Computed values

Crystal & Case & Theory & Remark & Formation energy of the most stable site plus percolation barrier for migration, charge +2 [eV] \\
\hline
O-vacancy defect in low-density a-InGaZnO4 (5.53 g cm⁻³) & 168-atom model no. 7, EF = E_CBM, chemical potential from ½O2 & r2SCAN meta-GGA & a learned potential made the glass; not checked against measurements & 3.63 \\
V_O in amorphous In-Zn-O (In:Zn = 5:1 at. ratio) & 174-atom model no. 5, EF = E_CBM, chemical potential from ½O2 & HISS & a learned potential made the glass; not checked against measurements; corrected for the glass's own relaxation & 3.20 \\
oxygen vacancy in amorphous indium–gallium–zinc oxide (In:Ga:Zn atomic ratio 1:1:2) & 162-atom model no. 3, EF = E_CBM, chemical potential from ½O2 & DD-PBE0 & a learned potential made the glass; not checked against measurements & 4.50 \\